Calculated properties

HSEsol predicts that hcp silver (+2% biaxial strain in the (11-20) plane) has a density of states within about 0.2 eV of the Fermi level of 0.250 states/eV per atom, a mean Fermi velocity of 14.57 10⁵ m/s, an energy relative to the unstrained cell of 4.427 meV/atom and a mean in-plane stress, positive in tension of 2.178 GPa.